Simulation summary

a-Ga-Zn-O (cation ratio Ga:Zn = 1:5), Zn atom (with a share of the trapped electrons; neighbours O at 1.96 and 2.00 Å; H at 2.09 Å; nearest metal Zn at 2.46 Å; 1.55 Å from the defect) at an O vacancy holding one H (charge -1; as H on metal; the missing O was bonded to 4 Zn; nearest metals Zn at 1.6 Å, Zn at 1.8 Å, Zn at 2.1 Å, Zn at 2.3 Å and Zn at 3.1 Å) / HSE06 on r²SCAN geometries (remark: such values missed their lab check; a learned potential made the glass; it may ionize in a larger cell; metals trap two of the electrons, and in HSE06 such forms are almost never as stable as charge +1) / quadrupole coupling C_Q of ⁶⁷Zn 28.1 MHz / field-gradient asymmetry η 0.53
wurtzite ZnO, (Na_Zn + N_O) complex, lowest-energy configuration for each charge state / HSE06 (remark: not checked against measurements) / relaxation volume (charge -1, Fermi level at the valence band top) 6.7 Å³ / relaxation volume (charge -1, Fermi level at the conduction band bottom) 4.1 Å³ / slope of the formation energy with tensile biaxial strain in the (001) plane (charge -1, Fermi level at the valence band top) -90 meV/% / slope of the formation energy with tensile strain under uniaxial stress along [100] (charge -1, Fermi level at the valence band top) -25 meV/%
clean (010)-oriented NiSi surface (Pnma convention, b shorter than a and c), N atom (bonded to 2 C and Hf, and to Si of the surface; one of 2 alike) of intact adsorbed Hf(NEtMe)4, adsorption density 0.44 nm⁻² / r²SCAN ΔSCF on r²SCAN+rVV10 geometries (remark: not checked against measurements; the thin slab distorts; the surface is metastable, as it has a lower form) / core-level N 1s binding-energy shift (relative to N bonded to 2 C and Hf in gaseous Hf(NEtMe)4, after adding the adsorbate-free surface's work function) 1.39 eV / initial-state part of the N 1s shift (relative to N bonded to 2 C and Hf in gaseous Hf(NEtMe)4, after adding the adsorbate-free surface's work function) 3.42 eV / final-state (screening) part of the N 1s shift (relative to N bonded to 2 C and Hf in gaseous Hf(NEtMe)4, after adding the adsorbate-free surface's work function) -2.03 eV
acid hydrolysis of the Al–P bond in the AlP cluster model Al(OH)₂(H₂O)-PH₂ by aqueous H₃O⁺, 3 extra explicit H2O, [etchant] = 1 M, hydrolysis pathway / ωB97M-V/C-PCM//B3LYP-D4 (remark: this method missed its lab check; in ωB97M-V/SMD it lies below a neighboring minimum, so is no barrier from that side; includes the metal's uptake of water; the metal may hold too few waters) / Gibbs energy of the second transition state relative to the separated reactants (Al-P breaks, 25 °C) -75.6 kJ/mol